Calculations on Rh(CH₂CHCH₂)₃ on N/Rh(111) at an N precoverage of 3.8 atoms/nm² (in-plane cell area 1.57 nm²) with optB88-vdW//rev-vdW-DF2 (remark: the same calculation in rev-vdW-DF2 missed its lab check on clean surfaces) yield an adsorption energy ΔE_ads (exothermic negative) of -1.53 eV.
Calculations on Pt(MeCp)Me3 adsorbed on Ru(0001), with a quarter layer of O in hcp hollows (2×2) (not dissociated, surface concentration 0.99E14 cm-2) with rev-vdW-DF2 (remark: not checked against measurements; partly dissociated, with a bond stretched by over 18%) yield an adsorbate binding energy Eb (more negative = stronger binding) of -1.27 eV.